Compound; Symmetry; Functional; Bulk modulus B0 [GPa]
lanthanum orthoantimonate; C2/c, no. 15; PBEsol; 132
La4Se3SCl4; Pm, no. 6; HSE06; 66
SrAl2S4; I422; MACE-MPA-0+D3(BJ) (machine-learned potential); 44
Na2YScTe4; P2/m; PBEsol; 34
ordered Rb1.5Na1.5As; R-3m, no. 166; SevenNet-l3i5 (machine-learned potential); 13
LaZnGa2; P4/mmm, no. 123; PBEsol; 65
Mg3Y2La; P4/mmm, no. 123; r2SCAN; 39
LaTiAs; P4/nmm; PET-MAD-S 1.6 (machine-learned potential); 61
ZrAuInSn; Pmmm; PET-OMat-S (machine-learned potential); 91
InGa4As5; R3m; PBEsol; 65
ordered Mg0.2Zn0.8Te0.4Se0.6; Cm, no. 8; PBEsol; 54
GaAl2N2As; Cm, no. 8; PET-MAD-S 1.6 (machine-learned potential); 142